First-principles data

the reaction Ru(Me-amd)2(CO)2* → Ru(Me-amd)2(CO)* + CO* on Ru(0001) precovered with 5.0 O per nm² (1.59 nm² cell, Me-amd: N,N'-dimethylacetamidinate) was studied in r2SCAN+rVV10//rev-vdW-DF2 (remark: the same calculation in rev-vdW-DF2 missed its lab check on clean surfaces' barriers; the clean surface was searched harder than the layer), where its coverage-induced shift of the transition-state energy from its clean-surface value, both relative to the gas phase equals 1.15 eV.

SiHCl3* → SiCl3* + H* on NiSi2(111), Si-terminated, 7.8 CO nm⁻² precoverage (1.15 nm² cell) was studied in r2SCAN+rVV10//rev-vdW-DF2 (remark: the same calculation in rev-vdW-DF2 missed its lab check on clean surfaces' barriers; the layer has a lower arrangement that the search missed; counts from the reactant's rearranged layer; the top may be too high, as its layer is in a higher form than the reactant's; the layer is metastable; only an estimate, as no saddle converged; it binds differently on the clean surface), where its coverage-induced shift of the transition-state energy from its clean-surface value, both relative to the gas phase equals 1.04 eV.

Within r2SCAN+rVV10//rev-vdW-DF2, the reaction NiCp(NO)* → Ni(Cp)* + NO* on Al/Ni-terminated NiAl(110) precovered with 3.0 (Cp) per nm² (1.64 nm² cell) (remark: the same calculation in rev-vdW-DF2 missed its lab check on clean surfaces' barriers; the clean surface's cell may differ in width) is found to have a coverage-induced shift of the transition-state energy from its clean-surface value, both relative to the gas phase of 0.81 eV.

Within rev-vdW-DF2, SiHCl3* dissociation to SiCl3* + H* over F-precovered (13.2 nm⁻²), Si-terminated C54-TiSi2(111) (1.36 nm² cell) (remark: this method missed its lab check on clean surfaces' barriers; the barrier may be too high, as the path starts above the reactants' lowest state; the surface itself rearranges; counts from the reactant's rearranged layer; the top may be too high, as its layer is in a higher form than the reactant's; the search may have missed a lower arrangement of the layer; may include a further rebuilding of the surface; the layer is metastable; the clean surface's value is doubtful) is found to have a coverage-induced shift of the transition-state energy from its clean-surface value, both relative to the gas phase of 2.22 eV.

Within rev-vdW-DF2, the reaction MoO2I2* + Si* → MoO2I* + SiI* on Mo(110) precovered with 10.7 Si per nm² (1.12 nm² cell) (remark: this method missed its lab check on clean surfaces' barriers; a lower path, on which other bonds change too, may exist; only an estimate, as no saddle converged; a reactant or product has no intact minimum; further bonds break past the saddle) is found to have a coverage-induced shift of the transition-state energy from its clean-surface value, both relative to the gas phase of 2.60 eV.

the reaction Rh(acac)(cod)* → Rh(acac)* + cod* on Rh(111) precovered with 1.3 acac per nm² (1.57 nm² cell, acac: acetylacetonate, cod: 1,5-cyclooctadiene) was studied in r2SCAN+rVV10//rev-vdW-DF2 (remark: the same calculation in rev-vdW-DF2 missed its lab check on clean surfaces' barriers; the clean surface's value is doubtful; the slab's lower magnetic state isn't used; it binds differently on the clean surface), where its coverage-induced shift of the transition-state energy from its clean-surface value, both relative to the gas phase equals 1.28 eV.

Within r2SCAN+rVV10//rev-vdW-DF2, SiH3N(CH3)2(ads) → N(CH3)2(ads) + SiH3(ads) on the Si-terminated (10-12) surface of TaSi2 at a CH3O precoverage of 7.9 nm⁻² (1.53 nm² cell) (remark: the same calculation in rev-vdW-DF2 missed its lab check on clean surfaces' barriers; the layer has a lower arrangement that the search missed; the surface itself rearranges; counts from the reactant's rearranged layer; the top may be too high, as its layer is in a higher form than the reactant's; the search may have missed a lower arrangement of the layer; may include a further rebuilding of the surface; only an estimate, as no saddle converged; it binds differently on the clean surface) is found to have a coverage-induced shift of the transition-state energy from its clean-surface value, both relative to the gas phase of 2.19 eV.

the reaction Al(CH3)3* → Al(CH3)2* + CH3* on Al/Sc-terminated Al3Sc(111) precovered with 2.5 (MeCp) per nm² (2.03 nm² cell) was studied in r2SCAN+rVV10//rev-vdW-DF2 (remark: the same calculation in rev-vdW-DF2 missed its lab check on clean surfaces' barriers; the surface itself rearranges; the layer rearranges into a higher form than its reference, and a lower one may exist; may include a further rebuilding of the surface; it binds differently on the clean surface; the clean surface's cell may differ in width), where its coverage-induced shift of the transition-state energy from its clean-surface value, both relative to the gas phase equals 0.69 eV.

Within optB88-vdW//rev-vdW-DF2, the reaction Pt(CH3)3(Cp)* → Pt(cyclo[CCHCHCHCH])(CH3)3* + H* on Si-terminated PtSi(011) (axes b < a < c) precovered with 3.8 CH3 per nm² (1.58 nm² cell) (remark: the same calculation in rev-vdW-DF2 missed its lab check on clean surfaces' barriers; it binds differently on the clean surface) is found to have a coverage-induced shift of the transition-state energy from its clean-surface value, both relative to the gas phase of -0.40 eV.

the reaction Ir(C2H4)2(Cp)* → Ir(C2H4)(Cp)* + C2H4* on Ir(211) precovered with 7.7 NH per nm² (1.82 nm² cell) was studied in optB88-vdW//rev-vdW-DF2 (remark: the same calculation in rev-vdW-DF2 missed its lab check on clean surfaces' barriers; the barrier may be too high, as the path starts above the reactants' lowest state; the clean surface was searched harder than the layer; DFT didn't follow the whole path; the clean surface's value is doubtful), where its coverage-induced shift of the transition-state energy from its clean-surface value, both relative to the gas phase equals 3.80 eV.

the reaction Si2H6* → SiH3SiH2* + H* on Si-terminated MnP-type RhSi(011) (axes b < a < c) precovered with 4.4 CH2CHCH2 per nm² (1.58 nm² cell) was studied in RPBE//rev-vdW-DF2 (remark: the barrier may be too high, as the path starts above the reactants' lowest state; the layer rearranges into a higher form than its reference, and a lower one may exist; the clean surface was searched harder than the layer; the saddle is mainly another motion than the bond's breaking; it binds differently on the clean surface), where its coverage-induced shift of the transition-state energy from its clean-surface value, both relative to the gas phase equals 2.25 eV.

the reaction SiHCl3* → SiCl3* + H* on Si-terminated tetragonal MoSi2(112) precovered with 8.1 Cl per nm² (1.24 nm² cell) was studied in optB88-vdW//rev-vdW-DF2 (remark: the same calculation in rev-vdW-DF2 missed its lab check on clean surfaces' barriers; the layer has a lower arrangement that the search missed; the surface itself rearranges; the layer rearranges into a higher form than its reference, and a lower one may exist; may include a further rebuilding of the surface; it binds differently on the clean surface), where its coverage-induced shift of the transition-state energy from its clean-surface value, both relative to the gas phase equals 1.90 eV.

Within optB88-vdW//rev-vdW-DF2, the reaction SiCl4* → SiCl3* + Cl* on Si-terminated tetragonal WSi2(112) precovered with 2.4 O per nm² (1.24 nm² cell) (remark: the same calculation in rev-vdW-DF2 missed its lab check on clean surfaces' barriers; the layer has a lower arrangement that the search missed; counts from the reactant's rearranged layer; the top may be too high, as its layer is in a higher form than the reactant's; the clean surface's value is doubtful; it binds differently on the clean surface) is found to have a coverage-induced shift of the transition-state energy from its clean-surface value, both relative to the gas phase of 0.50 eV.

the reaction Cu(P(CH3)3)(acac)* → Cu(acac)* + P(CH3)3* on Al-terminated θ-CuAl2(001) precovered with 5.5 C2H5 per nm² (1.83 nm² cell, acac: acetylacetonate) was studied in rev-vdW-DF2 (remark: this method missed its lab check on clean surfaces' barriers; the surface itself rearranges; the layer rearranges into a higher form than its reference, and a lower one may exist; a lower path, on which other bonds change too, may exist; it binds differently on the clean surface; the clean surface's value is doubtful), where its coverage-induced shift of the transition-state energy from its clean-surface value, both relative to the gas phase equals 2.94 eV.

the reaction TaBr5* + H* → TaBr4* + HBr* on Al-terminated Al3Ta(110) precovered with 17.2 H per nm² (1.4 nm² cell) was studied in r2SCAN+rVV10//rev-vdW-DF2 (remark: the same calculation in rev-vdW-DF2 missed its lab check on clean surfaces' barriers; the barrier may be too high, as the path starts above the reactants' lowest state; the layer rearranges into a higher form than its reference, and a lower one may exist; close to its periodic image, so may depend on the cell's size; the search may have missed a lower arrangement of the layer; may include a further rebuilding of the surface; the path's real top is probably higher; only an estimate, as no saddle converged; the clean surface's value is doubtful), where its coverage-induced shift of the transition-state energy from its clean-surface value, both relative to the gas phase equals 3.94 eV.

Within r2SCAN+rVV10//rev-vdW-DF2, the elementary step Si3H8* → SiH3SiH2SiH2* + H* on NiSi(111) (Ni/Si termination, CO precoverage 8.6 nm⁻²) (1.16 nm² cell) (remark: the same calculation in rev-vdW-DF2 missed its lab check on clean surfaces' barriers; the surface itself rearranges; the layer rearranges into a higher form than its reference, and a lower one may exist; the saddle is mainly another motion than the bond's breaking; it binds differently on the clean surface) is found to have a coverage-induced shift of the transition-state energy from its clean-surface value, both relative to the gas phase of 1.61 eV.